amorphous In-Ga-Zn oxide (In:Ga:Zn = 3:1:1), O atom (neighbours Zn at 1.95 Å (which has 4 O), In at 2.11 Å (5 O), In at 2.15 Å (6 O), In at 2.20 Å (6 O); 2.27 Å from the defect) at an O vacancy with one H 3.9 Å away (charge +1; as H on metal; the missing O was bonded to 1 In and 3 Zn; the metals nearest to the vacant site are Zn at 2.0 Å, Zn at 2.1 Å, Zn at 2.4 Å, In at 2.5 Å and In at 3.0 Å) by r2SCAN meta-GGA (remark: such values missed their lab check; a learned potential made the glass; the sign means little, as η is near 1) -> quadrupole coupling C_Q of ¹⁷O 1.93 MHz, field-gradient asymmetry η 1
diamond cubic Si (Fd-3m), Au on Si's site next to Ga on Si's site, charge 0, spin 1, about C3v symmetry, nucleus: Si with 4 Si at 2.34 to 2.36 Å, 3.91 Å from the atom with the most spin, mean of 6 alike by r2SCAN on HSE06 geometries (remark: the ground state is unsure; the isotropic part lacks core polarization) -> isotropic ²⁹Si hyperfine coupling a -6.24 MHz, axial ²⁹Si hyperfine coupling b (A∥ = a + 2b) -1.88 MHz
AlN(0001), with three F for every four top Al atoms, after replacing 2.0 N per nm² by 3 F each, reaction N(surface) + 3 HF(g) → 3 F(surface) + NH3(g), 1.00 nm² cell by HSE06//r2SCAN+rVV10 (remark: not checked against measurements; a rebuilt layer, which a real surface needn't reach; the polar slab has an unscreened field) -> mean reaction energy (from zero up to this coverage) -4.12 eV, mean reaction energy (from 1.0 per nm² up to this coverage) -4.36 eV
β-N4Si3, oxygen-silicon pair (ON–SiN), charge -1, spin 1/2, on the N site with 3 Si at a mean 1.74 Å and the N site with 3 Si at a mean 1.74 Å, about C1 symmetry by r2SCAN on HSE06 geometries -> net spin on all the N atoms 0.20 electrons, net spin on all the O atoms 0.07 electrons, net spin on all the Si atoms 0.73 electrons
amorphous oxide with a metal composition of In:Ga:Zn = 1:2:1, O atom (bonded to 3 Ga at 1.87 to 1.89 Å), defect-free, quenched sample 6 by r2SCAN with semicore states (remark: such values missed their lab check; a learned potential made the glass) -> quadrupole coupling C_Q of ¹⁷O 6.33 MHz
p-OSG (SiCOH) with 2 CH3 per 3 Si (cell composition Si27C18O45H54), reaction Si-O + H2S → Si-SH + H-O of one molecule with one Si-O bond, mean over 3 typical bonds by r2SCAN on r2SCAN+rVV10 geometries (remark: barely checked against measurements; the glass is a bond-switching model; probably about 0.2 eV too low, to judge by coupled cluster on molecules) -> transition-state energy (relative to the free gas and the empty glass) 2.06 eV, activation barrier (from the molecule's lowest state beside the bond) 2.24 eV
GeSe2 (amorphous), reaction Ge-Se + NH3 → Ge-NH2 + H-Se of one molecule with one Ge-Se bond, mean over 3 typical bonds by rev-vdW-DF2 on r2SCAN+rVV10 geometries (remark: barely checked against measurements; a learned potential made the glass; probably about 0.2 eV too low, to judge by coupled cluster on molecules; a higher saddle may lie on the way; at some sites a higher saddle may lie on the way) -> transition-state energy (relative to the free gas and the empty glass) 1.15 eV, activation barrier (from the molecule's lowest state beside the bond) 1.24 eV
polar orthorhombic (Pca21) HfO2 with Sc on 6.25% of the cation sites and Mo on 3.12% of the cation sites, stress-free, one quasi-random Hf29Sc2MoO64 cell, single domain, axis 1 the long one and 3 along the polarization as counted from fluorite by DFT-LDA (remark: not checked against measurements) -> piezoelectric constant d33 -2.5 pm/V, piezoelectric constant d31 -2.3 pm/V, piezoelectric constant d32 -1.9 pm/V, piezoelectric constant d15 -2.2 pm/V, piezoelectric constant d24 7.9 pm/V, piezoelectric constant d33,f of a clamped film (along c) -3.88 pm/V
a-InGaO (In:Ga = 1:5), O atom (bonded to 3 Ga; 3.66 Å from the defect) at interstitial H (charge -1; as a hydroxyl; nearest metals Ga at 2.4 Å, In at 2.6 Å, Ga at 2.7 Å, Ga at 2.9 Å and Ga at 2.9 Å) by HSE06 on r2SCAN geometries (remark: such values missed their lab check; a learned potential made the glass; metals trap two of the electrons, and in HSE06 such forms are almost never as stable as charge +1) -> quadrupole coupling C_Q of ¹⁷O 4.59 MHz
nitrogen vacancy with an added oxygen atom near the interface of Si3N4 deposited on the polar faces of Al0.25Ga0.75N, 3.9 Å into the Al0.25Ga0.75N from interface 1, the metal face, (0001), of Al0.25Ga0.75N against Si3N4 by TASK (remark: one site in one model; shallow levels aren't counted) -> stable charge with the Fermi level at the VBM of Al0.25Ga0.75N 1 e, stable charge with the Fermi level at the CBM of Al0.25Ga0.75N -1 e
HfZrO4 (P21), interstitial Fe, an ordered alloy, in the growth that favours it most, with chemical potentials relative to the elements of 0 eV for Fe by r2SCAN with HSE06 band edges (remark: a lower state may be missing; an unsure finite-size correction; not checked against measurements) -> formation energy with Fermi level at valence band top (charge +5) -6.61 eV
bare Cu2O(111), surface O atom (bonded to 3 Cu, and to Si of the adsorbate; 0.1 Å above the adsorbate-free surface's top heavy atom) beside reacted SiCl4 (split into Cl3Si (on Cu and O) and Cl (on Cu)), coverage 0.81 per nm² by HSE06 ΔSCF on r2SCAN+rVV10 geometries (remark: its lab check passed, but had no case like this; another termination may be more stable; the surface is metastable, as it has a lower form; includes a rearrangement of the slab; other products may be lower) -> core-level O 1s binding energy (from the vacuum level of the adsorbate-free surface, calibrated to one measured line) 537.35 eV, core-level O 1s binding-energy shift (relative to the substrate's own line) 1.68 eV
a-In2O3, In atom (neighbours O at 2.14, 2.17, 2.18, 2.25 and 2.28 Å; H at 1.85 Å; nearest metal In at 3.21 Å; 1.85 Å from the defect) at interstitial H (charge -1; as H on metal; nearest metals In at 1.9 Å, In at 2.8 Å, In at 2.8 Å, In at 3.1 Å and In at 3.5 Å) by HSE06 on r2SCAN geometries (remark: such values missed their lab check, which had only other elements; a learned potential made the glass; usually not the lowest form at this charge; the sign means little, as η is near 1) -> quadrupole coupling C_Q of ¹¹⁵In 89 MHz, field-gradient asymmetry η 0.88
Co(CO)4_ad on the CoSi(100) facet terminated by both Co and Si and already bearing CO at a surface density of 3.4 nm⁻², 1.17 nm² cell by RPBE//rev-vdW-DF2 (remark: the same calculation in rev-vdW-DF2 missed its lab check on clean surfaces; it may split as it lands) -> adsorption energy (negative if bound) -0.84 eV
diffusion of Ge through the fcc Rh lattice by r2SCAN meta-GGA (remark: this method missed its lab check) -> activation energy including any defect formation 3.08 eV
breaking of the silicon-silicon bond in Si(OH)3-SiF3 (a molecular model of silicon) by the OH⁻ ion in water, 3 further explicit waters, etchant at 1 mol/L, associative path by PBE0-D3(BJ)/SMD//B3LYP-D4 (remark: this method missed its lab check) -> Gibbs energy of the fourth transition state relative to the separated reactants (Si-O forms and 2 H transfers, 25 °C) -2.3 kJ/mol, Gibbs energy of the product complex relative to the separated reactants (25 °C) -105.3 kJ/mol
free-standing (100) slab of nonpolar orthorhombic (Pbcn) HfO2 with 6 cation layers, indexed on a 4.9 × 5.7 × 5.2 Å cell, at -3% biaxial strain, bare by r2SCAN on r2SCAN+rVV10 geometries (remark: not checked against measurements; it may have no barrier to the lower form; only metastable) -> surface energy (mean of both faces, relative to the equally strained crystal) 2.3 J/m2, energy relative to the bulk monoclinic (P21/c) phase without strain 800.1 meV per cation, magnitude of the difference between its faces' vacuum levels 0.25 eV
amorphous oxide with a metal composition of In:Ga:Zn = 3:2:1, Zn atom (bonded to 5 O; to 4 O without the defect; 2.41 Å from the defect) at interstitial H (charge -1; as a hydroxyl; nearest metals Zn at 2.4 Å, Zn at 2.6 Å, Ga at 2.7 Å, In at 2.7 Å and In at 3.0 Å) by r2SCAN meta-GGA (remark: such values missed their lab check; a learned potential made the glass; metals trap two of the electrons, and in HSE06 such forms are almost never as stable as charge +1; includes a lasting rearrangement of the glass) -> quadrupole coupling C_Q of ⁶⁷Zn 16.7 MHz, field-gradient asymmetry η 0.82
the aqueous equilibrium [Cd(C3H2O4)(H2O)6] ⇌ [Cd(C3H2O4)(OH)(H2O)4]⁻ + H2O + H⁺, ligand, in any protonation state: malonate by ωB97M-V/SMD//B3LYP-D4 with 12 explicit outer waters (remark: this method missed its lab check; the method's mean absolute error on like measurements is 1.6 log units) -> pKa at 25 °C 8.0, standard Gibbs energy of reaction at 25 °C 45.6 kJ/mol
NV (P-6m2), beryllium substitutional on vanadium (Be_{V}) by r2SCAN meta-GGA (remark: not checked against measurements; a structure wasn't relaxed in its final electronic state) -> solution energy (against bulk Be and bulk V) 3.57 eV
amorphous SiO2 with a surface OH density of 4.1 nm⁻², band of the symmetric C-H stretch of CH2 bonded to C and N (one mode per cell) at the reacting site after the step O-H* + (O)2Hf(NEtMe)2* → (O)3Hf(NEtMe)* + HNEtMe (earlier: Hf(NEtMe)4 binds at O-H and loses NEtMe as HNEtMe, then the grafted group loses NEtMe as HNEtMe to another O-H), 1.5 nm² cell by r2SCAN+rVV10 (remark: not checked against measurements; one small patch, and a learned potential made the glass; the product may have lower forms) -> infrared intensity (per cell, field normal to the surface) 12 km/mol
Cu (Fm-3m), Co_Cu–F_Cu defect pair, 108-site supercell, 2.09 Å apart, on lattice sites 2.53 Å apart, sharing 4 host neighbours by r2SCAN meta-GGA -> shortest F-Cu distance 2.31 Å, displacement of F off the lattice site 0.47 Å
amorphous In-Ga oxide (In:Ga = 2:1), O atom (of a hydroxyl; neighbours Ga at 2.04 Å (which has 6 O), In at 2.32 Å (5 O), In at 2.39 Å (6 O); H at 0.971 Å; 0.97 Å from the defect) at interstitial H (charge +1; as a hydroxyl; nearest metals Ga at 2.4 Å, In at 2.6 Å, Ga at 2.9 Å, In at 2.9 Å and In at 3.1 Å) by HSE06 ΔSCF on r2SCAN geometries (remark: a learned potential made the glass; without the cell's charged background, about 0.2 eV higher per unit of positive charge) -> core-level O 1s binding-energy shift (relative to its element's mean in the defect-free film) 1.82 eV
sinoite (N2OSi2), manganese substitutional on silicon (MnSi), charge 0, spin 3/2, about C1 symmetry, nucleus: Si with 1 O at 1.62 Å and 3 N at 1.70 to 1.73 Å, 3.02 Å from the atom with the most spin by PBEsol on HSE06 geometries (remark: the isotropic part lacks core polarization) -> isotropic ²⁹Si hyperfine coupling a -8.12 MHz, axial ²⁹Si hyperfine coupling b (A∥ = a + 2b) -0.78 MHz